Formula & Space group & Functional & Remark & Highest zone-center phonon [cm⁻¹] \\
\hline
In₂GaAs₃ & I4̄m2 & PBEsol & without LO-TO splitting & 241 \\